{"compound": "(110) surface of molybdenum with a 2×1 superstructure of oxygen in threefold hollows at half-monolayer coverage", "system": "surface Mo atom (bonded to 2 O and 10 Mo, and to C of the adsorbate; 1.1 Å below the adsorbate-free surface's top heavy atom) beside reacted AlMe2Cl (split into CH3AlCl (on Mo and O) and CH3 (on Mo)), coverage 0.89 per nm²", "method": "r²SCAN+rVV10", "remark": "other products may be lower", "d_min(Mo–O) [Å]": 2.06, "distance from Mo to its farthest bonded O neighbor [Å]": 2.08, "length of the shortest molybdenum–molybdenum bond [Å]": 2.61, "upper end of the Mo–Mo bond-length range [Å]": 3.17, "Mo–C(ads) bond length [Å]": 2.45}